Computed values

crystal, symmetry, case, functional, calculated direct band gap [eV]
AlB2N3, Cm, external pressure of 5 GPa, RS-DDH, 4.976